## Si, substitutional S (SSi), charge +1, spin 1/2, about C3v symmetry, nucleus: Si with 4 Si at 2.35 to 2.37 Å, 2.35 Å from the atom with the most spin, mean of 9 alike
DD-PBE0 on HSE06 geometries results
remark: the isotropic part lacks core polarization
²⁹Si isotropic hyperfine coupling constant: 4.87 MHz
axial component b of the ²⁹Si hyperfine tensor (A∥ = a + 2b): 0.13 MHz